Simulation summary

compound & symmetry & case & method & remark & theoretical band gap [eV] & measured \\
\hline
KLaSn2O6 & P4/mmm & - & HSE06@PBE & - & 3.2 & - \\
Co3Pt3Cu2 & R3m & - & PBEsol & - & 0.0 & - \\
chalcopyrite-type ZnSnSb$_2$ & - & at a pressure of 2 GPa & r2SCANh & - & 0.8 & ZnSnSb2 (chalcopyrite, I-42d) at ambient pressure: band gap = 0.4 eV (298 K) \\
ordered Sc$_{0.5}$Ga$_{0.5}$N & #115 & uniaxially strained by +1.5% along [100] & revPBE & - & 1.7 & - \\
B2 CoFe & #221 & - & BLYP & - & 0.0 & CoFe (phase not stated): band gap = 0 eV (metallic, no gap) \\
BiIn$_3$SeTe$_5$ & #8 & - & HSE06+D3(BJ)-ATM & doubtful: the step to a band edge, which was taken from another method's bands, may not hold here & 0.0 & - \\
3R-MoS$_2$ & - & +0.75% shear, axes [0001] and [11-20] & HSE06@PBE & - & 1.2 & - \\
SnGe$_3$HfSiN$_8$ & #6 & uniaxially strained by +1.5% along [100] & PBE & - & 1.4 & - \\
ordered Cd$_{0.25}$Zn$_{0.75}$S$_{0.75}$Se$_{0.25}$ & #8 & (001) in-plane biaxial strain of +1.6%, no out-of-plane cell relaxation & LDA & - & 1.1 & - \\
LiPdIn$_2$ & #225 & - & LDA & - & 0.0 & - \\
SnSe2 & - & sheet & PBE & - & 0.8 & - \\
chalcopyrite AgGaS2 & I-42d & +2% biaxial strain in the (001) plane & PBE & - & 0.9 & unstrained AgGaS2 (I-42d): band gap = 2.62 eV (298 K) \\